DFT results

| Formula | Space group | Functional | Theoretical E_gap [eV] |
|---|---|---|---|
| Ge2S3 | Pnma | HSE06 | 0.99 |